First-principles data

Q: What does r2SCAN give for KGdGe₂O₆ [C2/c, monoclinic]?
A: The magnetization M is 0.0 μB/atom.

Task: estimate the r2SCAN shifted to the HSE06 gap result for SrPd₂S₃ [P4₁2₁2, tetragonal].
Answer: ordinary refractive index at 589 nm 2.92 and n (E ∥ c, λ = 589 nm) 3.76